[PBEsol] MgIn2GeO6 in R3, neutral O vacancy (site 1 of 2), 40-atom cell: calculated widest gap near the Fermi level = 1.316 eV, calculated gap between filled and empty levels = 1.316 eV
[PBEsol] plutonium monosulphide in Fm-3m, No. 225, Se_S defect, 1 out of 16: substitution energy = 0.73 eV
[PET-OMat-S (machine-learned potential)] CoPtCu(100) in I4mm, No. 107, 5.3 Å thin film: surface energy = 1.80 J/m²
[DSH] strontium indium oxide in P21/m, No. 11: onset of strong absorption (10 per μm) = 5.633 eV, reflectance at 589 nm = 8.302 %, refractive index at 589 nm = 1.810, extinction coefficient at 589 nm = 0.000, refractive index at 193 nm = 2.121, extinction coefficient at 193 nm = 0.324
[PET-OMAD-S (machine-learned potential)] TaRu3B in Pm-3m, No. 221, V_Ta^0 defect, 35-atom supercell, elemental reference states: formation energy = 4.50 eV
[HSE06] Ti2ZnAl(110) in P4/mmm, No. 123, 7.9 Å thin film: density of states within about 0.2 eV of the Fermi level = 0.786 states/eV per atom
[mBEEF] PdPt2Si2 in P4/mbm, No. 127: volume = 13.9 Å³ per atom
[PET-OMat-S (machine-learned potential)] Cr4SnSe8 in F-43m, No. 216, Sn_Cr^0 defect, 26-atom supercell, elemental reference states: formation energy = 0.50 eV
[SevenNet-l3i5 (machine-learned potential)] Ti6N2O in P-31m, No. 162: bulk modulus = 171 GPa
[r2SCAN] PuRu3C in Pm-3m, No. 221, Hf_Pu defect, x_Hf = 25% (remark: doubtful: the run may have ended in a false, metastable or unconverged electronic or spin state): density of states within about 0.4 eV of the Fermi level = 0.765 states/eV per atom, spin polarisation near the Fermi level = 54.10 %, net spin moment of the cell = 12.2 μB, largest spin moment on one atom = 4.554 μB
[PBEsol] NaMg2AlS4 in I-42m, No. 121: bulk modulus = 45 GPa
[LDA] ThCo2P2 in P4/nmm, No. 129: density of states within about 0.2 eV of the Fermi level = 0.383 states/eV per atom, spin polarisation near the Fermi level = 7.93 %, largest spin moment on one atom = 0.598 μB
[HSEsol+SOC] SrPtO3(11-20) in R-3, No. 148, 11.1 Å thin film: electron affinity = 3.44 eV
[PBEsol] hafnium(IV) oxide in P42/nmc, No. 137, Cr_Hf defect, 1 out of 8: net spin moment of the cell = 2 μB, largest spin moment on one atom = 1.653 μB
[r²SCAN+D3(BJ)+SOC] infinite-layer CaCuO2, Ta_Ca defect, 1 out of 8 (remark: doubtful: it includes the strain energy of another functional's geometry): substitution energy = 0.28 eV
[LDA] Nb5MoSn2 in P-4m2: formation energy = -0.22 eV per atom